Q: What does PBEsol give for Mg4TiN4 [#215]?
A: The electron effective mass is 2.60 m_e.

Q: What does revPBE+D3(BJ) give for Zn2HgSeTe2 [#119] (remark: doubtful: the gap is so narrow that the bands may be inverted)?
A: The electron effective mass is 0.03 m_e.

Q: What does PBE give for orthorhombic calcium hafnate [#62] (+1.5% biaxial strain in the (100) plane, other dimensions held)?
A: The electron effective mass is 0.81 m_e.

Q: What does PBE give for TaNbO5 [Pm] (+2% biaxial strain in the (010) plane)?
A: The electron effective mass is 0.78 m_e.

Q: What does LDA give for Ge2Si [#31]?
A: The electron effective mass is 0.26 m_e.

Q: What does r2SCAN give for 4H-germanium carbide [#186] (-2% biaxial strain in the (0001) plane)?
A: The electron effective mass is 0.34 m_e.

Task: estimate the LDA result for SbBN2 [#164] (+4.5% uniaxial strain along [0001], other dimensions held) (remark: doubtful).
Answer: electron effective mass 0.55 m_e

Q: What does PBEsol give for KLiTa2O6 [#146] (+3% uniaxial strain along [0001], other dimensions held)?
A: The electron effective mass is 0.66 m_e.

Task: estimate the PBEsol result for NaCdBO3 [#15] (on the lattice of NaMgBO3).
Answer: electron effective mass 0.46 m_e

Q: What does PBEsol give for PbSi5N8 [#166]?
A: The electron effective mass is 0.29 m_e.

Task: estimate the GLLB-SC result for TiGeSiO6 [#3] (-2% uniaxial strain along [010]) (remark: doubtful).
Answer: electron effective mass 4.40 m_e

Task: estimate the TASK result for SnGeC2 [#8].
Answer: electron effective mass 0.18 m_e

Task: estimate the PBE result for Y2Si3O9 [P63/mcm].
Answer: electron effective mass 0.62 m_e

Task: estimate the PBEsol result for Sn3GeO8 [#65].
Answer: electron effective mass 0.18 m_e

Task: estimate the mBJ result for Sn2CSiO8 [C2].
Answer: electron effective mass 0.81 m_e

Q: What does PBEsol give for KSrCO3F [P-6m2] (+4.5% uniaxial strain along [0001], other dimensions held)?
A: The electron effective mass is 0.61 m_e.

Q: What does PBEsol give for Al3GaSb2As2 [#35] (+1.2% biaxial strain in the (001) plane) (remark: doubtful)?
A: The electron effective mass is 0.12 m_e.

Task: estimate the PBE+D3 result for Ga4TeSe2S [R3m].
Answer: electron effective mass 0.11 m_e

Q: What does PBEsol give for Ba2ScNbO6 [#25] (+2.4% biaxial strain in the (010) plane) (remark: doubtful)?
A: The electron effective mass is 1.08 m_e.

Q: What does PBE give for an isolated sheet of Sb2Se2Te (+2.25% uniaxial strain in its plane, at right angles to a shortest lattice vector)?
A: The electron effective mass is 0.10 m_e.

Task: estimate the GLLB-SC result for CaCdF4 [#166] (+2.25% biaxial strain in the (10-10) plane, other dimensions held).
Answer: electron effective mass 0.73 m_e

Q: What does PBE give for CaMgCl4 [P4/mmm]?
A: The electron effective mass is 0.43 m_e.

Task: estimate the PBE result for Zn3P2O8 [#15].
Answer: electron effective mass 0.45 m_e

Task: estimate the PBEsol result for BaSr3Si4N8 [#8] (-1.5% biaxial strain in the (001) plane) (remark: doubtful).
Answer: electron effective mass 0.43 m_e